Relaxed structures from a DFT study of Cu on Ga's site at the Ga core of the Lomer edge dislocation in GaP (F-43m)

They can include metastable forms and reference structures, such as a clean host or a free molecule. Learned potentials proposed many of the starting structures, and made any amorphous part.

The defect in the dipole's cell (CuGa279P280, charge +2), relaxed in r2SCAN:
560
Lattice="19.1433 -19.3605 -1.9294 19.1434 19.3605 1.9258 0 0 15.4207" pbc="T T T"
Ga 19.167 -17.309 -0.005
P 17.364 -15.874 -0.004
P 21.186 -15.933 -0.009
Ga 19.669 -11.792 -0.011
Ga 23.5 -11.816 -0.007
Ga 15.914 -11.68 -0.003
Ga 12.144 -11.507 0
P 25.493 -10.462 -0.005
P 17.829 -10.353 -0.008
P 21.598 -10.401 -0.007
P 10.203 -10.251 0.001
P 14.08 -10.267 0
Ga 8.282 -6.407 -0.003
Ga 12.123 -6.424 0.002
Ga 15.888 -6.324 -0.001
Ga 19.604 -6.233 -0.003
Ga 23.455 -6.215 -0.004
Ga 27.379 -6.128 -0.004
Ga 31.32 -6.125 -0.003
P 10.206 -5.163 0.005
P 6.441 -5.011 0.009
P 13.961 -5.037 0.011
P 17.665 -4.848 0.001
P 21.473 -4.832 -0.002
P 25.355 -4.773 -0.003
P 33.342 -4.771 -0.003
P 29.348 -4.657 -0.003
Ga 5.304 -0.837 -0.012
Ga 15.107 -0.783 0.011
Ga 1.462 -0.722 -0.006
Ga 18.956 -0.714 0.001
Ga 22.835 -0.671 -0.001
Ga 35.863 -0.674 -0.004
Ga 26.782 -0.576 -0.002
Ga 31.914 -0.578 -0.003
Ga 8.997 -1.143 0.051
Ga 11.414 -1.14 0.054
P 18.783 -18.65 1.924
Ga 21.403 -14.562 1.92
Ga 17.583 -14.516 1.924
P 19.546 -13.152 1.921
P 23.41 -13.211 1.921
P 15.836 -12.999 1.926
Ga 10.202 -8.961 1.928
Ga 14.073 -8.974 1.927
Ga 17.836 -9.013 1.924
Ga 21.606 -9.011 1.923
Ga 25.487 -9.029 1.923
Ga 29.351 -9.03 1.924
P 8.265 -7.695 1.927
P 12.142 -7.708 1.929
P 15.955 -7.637 1.927
P 19.696 -7.602 1.925
P 23.532 -7.62 1.924
P 27.416 -7.565 1.924
Ga 10.21 -3.879 1.934
Ga 6.563 -3.708 1.939
Ga 13.852 -3.713 1.932
Ga 17.479 -3.487 1.927
Ga 21.293 -3.457 1.925
Ga 25.225 -3.375 1.925
Ga 33.472 -3.374 1.924
Ga 29.348 -3.226 1.925
P 8.45 -2.432 1.935
P 11.969 -2.433 1.934
P 4.904 -2.128 1.94
P 15.507 -2.128 1.929
P 19.29 -2.065 1.926
P 23.146 -2.033 1.926
P 35.551 -2.034 1.924
P 27.151 -1.928 1.925
P 31.545 -1.928 1.925
Ga 7.865 1.837 1.928
Ga 12.554 1.854 1.938
Ga 3.893 2.005 1.923
Ga 16.533 2.022 1.93
Ga 20.391 2.062 1.927
Ga 24.174 2.119 1.927
Ga 34.522 2.116 1.924
Ga 27.699 2.575 1.926
Ga 30.998 2.574 1.926
P 10.213 2.992 1.927
P 5.994 3.327 1.923
P 14.427 3.338 1.928
P 18.376 3.446 1.927
P 22.194 3.496 1.927
P 25.756 3.773 1.927
P 32.941 3.772 1.926
P 29.349 4.122 1.927
Ga 8.273 7.42 1.926
Ga 12.15 7.429 1.93
Ga 16.065 7.561 1.927
Ga 19.9 7.593 1.927
Ga 23.645 7.692 1.928
Ga 27.407 7.854 1.927
P 10.208 8.885 1.926
P 14.068 8.91 1.927
P 17.964 8.975 1.926
P 21.737 9.03 1.926
P 25.477 9.103 1.928
Ga 19.955 13.138 1.927
Ga 23.666 13.055 1.929
Ga 16.103 13.153 1.926
P 18.082 14.534 1.926
P 21.886 14.524 1.927
P 21.185 -15.929 3.848
P 3.515 0.666 3.849
Ga 19.166 -17.308 3.851
P 17.363 -15.873 3.851
Ga 19.667 -11.79 3.854
Ga 23.5 -11.815 3.851
Ga 15.911 -11.678 3.854
Ga 12.141 -11.503 3.857
P 25.493 -10.462 3.851
P 17.827 -10.351 3.854
P 21.597 -10.401 3.852
P 14.077 -10.264 3.855
P 10.199 -10.245 3.859
Ga 8.291 -6.412 3.86
Ga 12.126 -6.417 3.855
Ga 15.883 -6.317 3.852
Ga 19.602 -6.231 3.852
Ga 23.454 -6.214 3.852
Ga 27.379 -6.128 3.852
Ga 31.319 -6.126 3.852
P 10.208 -5.164 3.855
P 6.456 -5.021 3.861
P 13.961 -5.028 3.853
P 17.665 -4.846 3.852
P 21.472 -4.832 3.852
P 25.355 -4.773 3.852
P 33.342 -4.771 3.852
P 29.348 -4.657 3.852
Ga 9 -1.18 3.854
Ga 11.421 -1.177 3.853
Ga 5.319 -0.786 3.856
Ga 15.099 -0.782 3.853
Ga 1.462 -0.718 3.852
Ga 18.953 -0.713 3.853
Ga 22.834 -0.67 3.853
Ga 35.863 -0.672 3.851
Ga 26.781 -0.576 3.853
Ga 31.914 -0.577 3.852
P 7.424 0.516 3.853
P 12.993 0.52 3.854
P 16.901 0.671 3.854
P 20.773 0.715 3.854
P 24.657 0.787 3.854
P 34.04 0.785 3.851
P 28.228 1.295 3.853
P 30.468 1.295 3.853
Ga 10.212 4.464 3.853
Ga 6.16 4.714 3.851
Ga 14.264 4.726 3.854
Ga 18.163 4.814 3.854
Ga 21.974 4.856 3.855
Ga 25.657 5.094 3.855
Ga 33.038 5.093 3.854
Ga 29.347 5.367 3.854
P 8.251 5.971 3.852
P 12.169 5.977 3.853
P 16.154 6.163 3.854
P 20.017 6.226 3.855
P 23.721 6.37 3.856
P 27.415 6.575 3.856
P 31.279 6.576 3.855
Ga 14.073 10.341 3.854
Ga 17.954 10.362 3.854
Ga 21.727 10.367 3.855
Ga 25.483 10.395 3.855
P 16.026 11.75 3.854
P 23.607 11.741 3.857
P 12.139 11.799 3.853
P 19.861 11.77 3.854
Ga 18.264 15.906 3.853
Ga 22.081 15.872 3.856
P 20.267 17.295 3.851
P 18.781 -18.652 5.778
Ga 21.414 -14.58 5.784
Ga 17.586 -14.519 5.781
P 19.554 -13.163 5.785
P 23.412 -13.215 5.779
P 15.839 -13.002 5.782
Ga 10.2 -8.958 5.79
Ga 14.072 -8.974 5.783
Ga 17.833 -9.009 5.78
Ga 21.606 -9.009 5.779
Ga 25.488 -9.029 5.779
Ga 29.351 -9.03 5.778
P 8.262 -7.69 5.793
P 12.141 -7.707 5.781
P 15.952 -7.634 5.779
P 19.695 -7.6 5.779
P 23.533 -7.619 5.779
P 27.416 -7.565 5.779
Ga 10.211 -3.879 5.777
Ga 6.563 -3.704 5.784
Ga 13.853 -3.713 5.775
Ga 17.478 -3.487 5.778
Ga 21.293 -3.456 5.78
Ga 25.225 -3.375 5.78
Ga 33.472 -3.374 5.779
Ga 29.348 -3.226 5.78
P 8.451 -2.431 5.775
P 11.968 -2.432 5.774
P 4.903 -2.126 5.772
P 15.506 -2.127 5.777
P 19.29 -2.065 5.78
P 23.146 -2.033 5.78
P 35.551 -2.033 5.778
P 27.151 -1.928 5.78
P 31.545 -1.928 5.78
Ga 7.864 1.837 5.778
Ga 12.553 1.854 5.769
Ga 3.891 2.009 5.774
Ga 16.532 2.022 5.778
Ga 20.391 2.062 5.781
Ga 24.174 2.119 5.781
Ga 34.522 2.116 5.779
Ga 27.699 2.575 5.781
Ga 30.998 2.574 5.781
P 10.212 2.993 5.779
P 5.993 3.328 5.777
P 14.427 3.338 5.78
P 18.376 3.446 5.782
P 22.193 3.495 5.782
P 25.756 3.773 5.782
P 32.941 3.772 5.78
P 29.349 4.122 5.781
Ga 8.273 7.42 5.779
Ga 12.149 7.429 5.777
Ga 16.064 7.56 5.781
Ga 19.9 7.593 5.783
Ga 23.646 7.694 5.783
Ga 27.407 7.856 5.783
P 10.208 8.885 5.78
P 14.068 8.909 5.78
P 17.964 8.973 5.782
P 21.738 9.031 5.784
P 25.479 9.107 5.784
Ga 19.953 13.135 5.782
Ga 23.676 13.056 5.785
Ga 16.102 13.152 5.781
P 18.083 14.534 5.781
P 21.888 14.518 5.782
Ga 19.174 -17.318 7.708
P 21.206 -15.963 7.716
P 17.37 -15.879 7.708
Ga 19.667 -11.788 7.708
Ga 23.501 -11.816 7.707
Ga 15.913 -11.679 7.708
Ga 12.144 -11.507 7.711
P 25.494 -10.463 7.706
P 21.599 -10.401 7.706
P 10.202 -10.251 7.713
P 14.08 -10.267 7.708
P 17.827 -10.35 7.708
Ga 8.28 -6.401 7.724
Ga 12.122 -6.424 7.709
Ga 15.887 -6.322 7.707
Ga 19.604 -6.232 7.706
Ga 23.455 -6.214 7.707
Ga 27.379 -6.128 7.707
Ga 31.319 -6.126 7.707
P 10.205 -5.161 7.706
P 6.439 -4.999 7.719
P 13.959 -5.035 7.696
P 17.665 -4.847 7.704
P 21.472 -4.832 7.707
P 25.355 -4.773 7.707
P 33.342 -4.771 7.707
P 29.348 -4.657 7.707
Ga 8.995 -1.144 7.661
Ga 11.414 -1.142 7.656
Ga 5.298 -0.826 7.723
Ga 15.107 -0.783 7.696
Ga 1.459 -0.72 7.71
Ga 18.955 -0.714 7.706
Ga 22.834 -0.671 7.708
Ga 35.862 -0.674 7.706
Ga 26.782 -0.576 7.708
Ga 31.914 -0.577 7.707
P 7.404 0.521 7.707
P 13.002 0.528 7.698
P 3.513 0.661 7.695
P 16.902 0.673 7.707
P 20.773 0.716 7.708
P 24.657 0.787 7.709
P 34.04 0.785 7.706
P 28.228 1.295 7.709
P 30.468 1.295 7.708
Ga 10.219 4.48 7.693
Ga 6.162 4.711 7.707
Ga 14.264 4.727 7.704
Ga 18.163 4.814 7.708
Ga 21.974 4.855 7.709
Ga 25.657 5.093 7.71
Ga 33.041 5.091 7.708
Ga 29.348 5.367 7.709
P 8.252 5.973 7.705
P 12.174 5.984 7.704
P 16.154 6.163 7.71
P 20.017 6.226 7.71
P 23.721 6.369 7.71
P 27.416 6.574 7.71
P 31.281 6.574 7.709
Ga 14.072 10.34 7.708
Ga 17.953 10.362 7.71
Ga 21.727 10.369 7.713
Ga 25.482 10.396 7.714
P 16.025 11.749 7.709
P 23.608 11.744 7.714
P 12.139 11.798 7.708
P 19.861 11.771 7.711
Ga 18.263 15.906 7.708
Ga 22.079 15.873 7.707
P 20.266 17.296 7.706
P 18.802 -18.663 9.633
Ga 21.414 -14.579 9.631
Ga 17.588 -14.519 9.634
P 19.555 -13.163 9.633
P 23.416 -13.219 9.632
P 15.84 -13.002 9.636
Ga 10.2 -8.965 9.641
Ga 14.077 -8.979 9.635
Ga 17.835 -9.009 9.635
Ga 21.607 -9.009 9.633
Ga 25.488 -9.029 9.634
Ga 29.352 -9.03 9.634
P 8.261 -7.7 9.64
P 12.143 -7.714 9.633
P 15.952 -7.634 9.635
P 19.696 -7.6 9.634
P 23.533 -7.619 9.634
P 27.417 -7.565 9.634
Ga 13.88 -3.746 9.625
Ga 17.485 -3.496 9.632
Ga 21.294 -3.458 9.635
Ga 25.225 -3.375 9.635
Ga 33.472 -3.375 9.635
Ga 29.348 -3.226 9.635
P 8.464 -2.459 9.571
P 11.949 -2.468 9.56
P 15.506 -2.132 9.625
P 19.289 -2.066 9.634
P 23.145 -2.033 9.636
P 35.552 -2.035 9.633
P 27.151 -1.928 9.635
P 31.545 -1.929 9.635
Ga 7.913 1.845 9.614
Ga 12.533 1.873 9.591
Ga 3.926 1.955 9.645
Ga 16.528 2.024 9.627
Ga 20.391 2.062 9.635
Ga 24.174 2.119 9.636
Ga 34.526 2.114 9.634
Ga 27.7 2.575 9.636
Ga 31 2.574 9.636
P 10.226 3.016 9.622
P 6.011 3.317 9.63
P 14.42 3.339 9.636
P 18.374 3.446 9.637
P 22.193 3.495 9.637
P 25.757 3.773 9.637
P 32.944 3.77 9.635
P 29.351 4.122 9.636
Ga 8.275 7.419 9.634
Ga 12.149 7.429 9.634
Ga 16.064 7.56 9.637
Ga 19.9 7.593 9.638
Ga 23.644 7.691 9.638
Ga 27.407 7.853 9.638
P 10.208 8.885 9.636
P 14.067 8.909 9.636
P 17.964 8.975 9.639
P 21.737 9.03 9.64
P 25.477 9.102 9.639
Ga 19.953 13.139 9.638
Ga 23.667 13.06 9.643
Ga 16.101 13.152 9.636
P 18.081 14.533 9.635
P 21.885 14.526 9.637
Ga 10.202 -3.935 9.661
Ga 6.502 -3.673 9.651
P 4.874 -2.036 9.697
P 21.212 -15.973 11.54
P 3.59 0.562 11.546
Ga 19.175 -17.32 11.558
P 17.371 -15.88 11.559
Ga 19.668 -11.789 11.558
Ga 23.501 -11.817 11.558
Ga 15.914 -11.68 11.563
Ga 12.144 -11.508 11.566
P 25.495 -10.463 11.561
P 17.828 -10.351 11.561
P 21.599 -10.401 11.559
P 10.203 -10.253 11.567
P 14.08 -10.266 11.564
Ga 8.262 -6.42 11.569
Ga 12.139 -6.444 11.566
Ga 15.889 -6.323 11.563
Ga 19.604 -6.232 11.562
Ga 23.456 -6.215 11.562
Ga 27.38 -6.128 11.562
Ga 31.32 -6.126 11.562
P 10.206 -5.203 11.566
P 6.445 -4.995 11.573
P 13.958 -5.032 11.564
P 17.665 -4.847 11.563
P 21.472 -4.832 11.563
P 25.355 -4.773 11.562
P 33.343 -4.771 11.562
P 29.349 -4.657 11.562
Ga 8.334 -1.383 11.572
Ga 11.977 -1.412 11.565
Cu 5.397 -0.785 11.571
Ga 15.17 -0.808 11.564
Ga 1.495 -0.73 11.561
Ga 18.965 -0.719 11.564
Ga 22.837 -0.671 11.564
Ga 35.872 -0.679 11.561
Ga 26.783 -0.577 11.563
Ga 31.917 -0.578 11.562
P 7.349 0.628 11.562
P 13.006 0.591 11.564
P 16.915 0.687 11.564
P 20.776 0.718 11.564
P 24.658 0.787 11.564
P 34.049 0.782 11.562
P 28.231 1.294 11.564
P 30.472 1.295 11.564
Ga 10.222 4.477 11.563
Ga 6.167 4.702 11.56
Ga 14.261 4.728 11.565
Ga 18.162 4.814 11.565
Ga 21.974 4.855 11.565
Ga 25.657 5.093 11.565
Ga 33.042 5.09 11.563
Ga 29.349 5.366 11.564
P 8.254 5.97 11.563
P 12.173 5.983 11.564
P 16.152 6.162 11.565
P 20.016 6.225 11.565
P 23.721 6.369 11.565
P 27.416 6.573 11.565
P 31.283 6.572 11.564
Ga 14.072 10.34 11.564
Ga 17.956 10.366 11.566
Ga 21.727 10.37 11.567
Ga 25.475 10.393 11.566
P 16.025 11.75 11.564
P 23.606 11.746 11.57
P 12.139 11.798 11.564
P 19.864 11.776 11.568
Ga 18.265 15.905 11.562
Ga 22.113 15.901 11.553
P 20.265 17.289 11.56
P 4.885 -2.046 13.431
P 18.783 -18.653 13.49
Ga 21.418 -14.586 13.476
Ga 17.588 -14.521 13.487
P 19.557 -13.167 13.477
P 23.413 -13.217 13.483
P 15.84 -13.003 13.49
Ga 10.201 -8.965 13.493
Ga 14.077 -8.979 13.494
Ga 17.835 -9.01 13.488
Ga 21.607 -9.009 13.487
Ga 25.488 -9.029 13.488
Ga 29.351 -9.03 13.49
P 8.261 -7.701 13.497
P 12.144 -7.714 13.497
P 15.953 -7.634 13.491
P 19.696 -7.6 13.489
P 23.533 -7.619 13.489
P 27.417 -7.565 13.489
Ga 10.202 -3.935 13.472
Ga 6.504 -3.686 13.507
Ga 13.879 -3.746 13.504
Ga 17.485 -3.497 13.495
Ga 21.294 -3.458 13.491
Ga 25.225 -3.375 13.49
Ga 33.474 -3.374 13.49
Ga 29.348 -3.226 13.49
P 15.506 -2.132 13.503
P 19.289 -2.066 13.493
P 23.146 -2.033 13.491
P 35.554 -2.035 13.49
P 27.151 -1.928 13.491
P 31.546 -1.929 13.49
Ga 7.918 1.842 13.514
Ga 3.937 1.943 13.468
Ga 12.534 1.873 13.537
Ga 16.529 2.024 13.501
Ga 20.391 2.062 13.493
Ga 24.175 2.119 13.492
Ga 34.527 2.113 13.489
Ga 27.7 2.575 13.491
Ga 31.001 2.573 13.492
P 10.227 3.015 13.505
P 6.014 3.314 13.489
P 14.421 3.339 13.493
P 18.374 3.446 13.492
P 22.193 3.495 13.493
P 25.757 3.772 13.492
P 32.945 3.769 13.49
P 29.351 4.121 13.492
Ga 8.275 7.418 13.491
Ga 12.149 7.429 13.494
Ga 16.064 7.56 13.492
Ga 19.9 7.593 13.493
Ga 23.644 7.691 13.493
Ga 27.406 7.853 13.493
P 10.208 8.885 13.492
P 14.068 8.909 13.492
P 17.964 8.974 13.492
P 21.736 9.03 13.493
P 25.477 9.103 13.493
Ga 23.664 13.068 13.495
Ga 16.104 13.153 13.492
Ga 19.967 13.151 13.492
P 18.084 14.534 13.491
P 21.895 14.548 13.493
P 8.46 -2.465 13.569
P 11.95 -2.468 13.571
P 7.404 0.52 15.419
P 13.003 0.528 15.431
P 3.519 0.654 15.42
P 16.902 0.673 15.421
P 20.774 0.716 15.42
P 24.657 0.787 15.42
P 34.041 0.785 15.417
P 28.229 1.295 15.419
P 30.469 1.295 15.419
Ga 10.22 4.479 15.435
Ga 6.163 4.708 15.415
Ga 14.264 4.728 15.424
Ga 18.163 4.814 15.421
Ga 21.974 4.855 15.421
Ga 25.657 5.093 15.42
Ga 33.042 5.089 15.418
Ga 29.349 5.366 15.419
P 8.252 5.972 15.42
P 12.174 5.984 15.424
P 16.154 6.163 15.42
P 20.017 6.225 15.42
P 23.721 6.369 15.42
P 27.417 6.574 15.42
P 31.283 6.573 15.419
Ga 14.073 10.34 15.42
Ga 17.957 10.366 15.419
Ga 21.727 10.37 15.42
Ga 25.476 10.392 15.422
P 16.026 11.75 15.419
P 23.606 11.746 15.419
P 12.139 11.798 15.419
P 19.864 11.776 15.417
Ga 18.269 15.906 15.419
Ga 22.121 15.901 15.435
P 20.271 17.289 15.416
